clean TiN(100) surface, reaction [C5H8N]* + Ru(tmm)(CO)3 → [C5H8N]Ru(tmm)(CO)2* + CO (Ru(tmm)(CO)3 = tricarbonyl(trimethylenemethane)ruthenium) at a full inhibitor layer of pentanenitrile (bound by BuCN → C5H8N* + ½ H2; 2.8 per nm²), 1.78 nm² cell / optB88-vdW//r2SCAN+rVV10 (remark: not checked against measurements; its electronic state is in doubt) / transition-state energy relative to the adsorbed state 1.80 eV
amorphous SiO2 surface bearing 4.1 OH groups per nm², reaction O-H* + RuCpEt(CO)2 → O-RuEt(CO)2* + CpH (RuCpEt(CO)2 = dicarbonyl(cyclopentadienyl)(ethyl)ruthenium) at a full inhibitor layer of bis(dimethylamino)dimethylsilane (bound by SiMe2(NMe2)2 + H* → SiC4H12N* + C2H7N; 2.1 per nm²), less one molecule per cell,, 1.45 nm² cell / rev-vdW-DF2//r2SCAN+rVV10 (remark: not checked against measurements; one patch of a glass that a learned potential made; the reference layer relaxed to a lower form; the slab has a lower form) / transition-state energy relative to the separated reactants 1.46 eV / transition-state energy relative to the adsorbed state 2.18 eV / transition-state energy difference between the inhibited and uninhibited surfaces (inhibited − uninhibited, each at its best site) 1.03 eV / E(adsorbed products) − E(separated reactants) 0.96 eV / overall reaction energy, separated reactants to separated products 0.78 eV